Computed values

compound; case; functional; remark; lower estimate of log10 of the relative uptake rate, Cu(111) vs. HfO₂, at T = 150 °C; lower estimate of log10 of the relative uptake rate, Cu(111) vs. HfO₂, at T = 250 °C; upper limit of log10(R_Cu(111)/R_HfO₂) for uptake at 150 °C; upper limit of log10(R_Cu(111)/R_HfO₂) for uptake at 250 °C
bare copper(111) versus amorphous HfO₂, OH coverage 6.7 nm⁻²; "initial uptake of methoxo(methyl)bis(methylcyclopentadienyl)hafnium after the inhibitor acetylacetone (enol) (100 Pa; a full layer wherever it stays), precursor partial pressure 10 Pa"; transition-state theory on rev-vdW-DF2//r2SCAN+rVV10 (no better than guessing on published processes); "this method missed its lab check on sticking probabilities; first steps on ideal surfaces, not a film's selectivity; one patch of a glass that a learned potential made; the limits are for a further step that takes 1 s or no time; this approach missed its lab check on selectivity; uptake on Cu(111) may be too low; uptake on HfO2 is rough"; 15.2; 12.4; 30.5; 24.9